Calculated properties

Crystal & Space group & Case & Method & Result \\
\hline
Cu$_{2}$LiSc$_{3}$ & P4/mmm & keeping the Sc$_{3}$Cu$_{2}$Zn lattice & HSE06 & elastic stiffness constant C$_{33}$ 79.57 GPa; elastic stiffness constant C$_{44}$ 36.35 GPa; Poisson's ratio (Voigt–Reuss–Hill average) 0.302; v$_{L}$ (polycrystal) 5.169 km s⁻¹; isotropic aggregate V$_{S}$ 2.752 km s⁻¹; Debye temperature Θ$_{D}$ from the average sound velocity 349.9 K \\
tetragonal IrTi & - & +1.6% [110] uniaxial strain & MN15-L & mean density of states in a window of roughly ±0.2 eV centred on E$_{F}$ 0.921 states/eV per atom; average band velocity magnitude at E$_{F}$ 4.387 10⁵ m/s \\
ordered Cd$_{0.75}$Hg$_{0.25}$Te & R3m & - & HSE06 & mean atomic volume 35.3 Å3/atom \\
KSe$_{2}$V & P6$_{3}$/mmc & - & r2SCAN & bulk modulus B$_{0}$ 60 GPa \\
β-oxygen & R$\bar{3}$m & biaxial ε$_{∥}$ = -2%, (0001) plane & HSEsol & magnetic moment per atom 1.00 μB/atom \\
ordered Ga$_{0.75}$Al$_{0.25}$N & P3m1 & - & r2SCAN & cell length a 3.167 Å; unit-cell parameter c 20.58 Å; mass density 5.428 g/cm³; nearest-neighbor distance averaged over all atoms 1.925 Å; minimum first-shell coordination distance d$_{min}$ of Al 1.890 Å; distance from Al to its farthest first-shell neighbor 1.915 Å \\
BY$_{3}$ & R$\bar{3}$m & - & r2SCAN & mass density 4.165 g/cm³; nearest-neighbor distance averaged over all atoms 2.867 Å; cell length a 3.675 Å; unit-cell parameter c 28.38 Å; average of the 6 shortest interatomic distances from the B site 2.598 Å \\
Al$_{2}$O$_{5}$Sr$_{2}$ & P4/mmm & - & CHGNet 0.3.0 (machine-learned potential) & lowest optical phonon frequency at Γ (imaginary shown as negative) 87.88 1/cm \\
UBi2O6 & P-3m1 & +2% biaxial strain in the (0001) plane & PBEsol & lowest optical phonon frequency at Γ (imaginary shown as negative) 64.20 1/cm; mean clamped-ion dielectric constant 7.809; zero-frequency electronic refractive index (directional average) 2.794; refractive index difference n$_{e}$ − n$_{o}$ -0.061 \\
Al$_{5}$NiTiW & P2 & - & PBEsol+DMFT & maximum dynamically screened moment of a d shell in the paramagnetic state 0.195 μB; maximum instantaneous local moment of a d shell 1.656 μB; mass enhancement factor 1.179 \\
In$_{3}$PbRu$_{2}$ & Fmmm & - & PBEsol & mean density of states in a window of roughly ±0.4 eV centred on E$_{F}$ 0.582 states/eV per atom \\
AlCu$_{6}$Ni & P4/mmm & - & MACE-MPA-0 (machine-learned potential) & bulk modulus B$_{0}$ 135 GPa \\
CaCoF5 & Immm & - & SCAN+rVV10 & largest local spin magnetic moment μ$_{spin}$ 3.222 μB \\
Co3Ni2 & R-3m & - & MACE-MPA-0 (machine-learned potential) & modulus of rigidity (Hill average) 100.8 GPa; E$_{Hill}$ 259.7 GPa; elastic stiffness constant C$_{11}$ 365.9 GPa; elastic stiffness constant C$_{12}$ 138.6 GPa; elastic stiffness constant C$_{13}$ 113.7 GPa; elastic stiffness constant C$_{33}$ 380.8 GPa \\
As$_{3}$Ba$_{2}$Cu$_{3}$Sr & R32 & - & PBEsol & mean density of states in a window of roughly ±0.4 eV centred on E$_{F}$ 0.298 states/eV per atom \\
NaAlSiSe4 & I-4 & on the lattice of NaAlSiS4 & vdW-DF2 & conduction-band effective mass 0.33 m_0 \\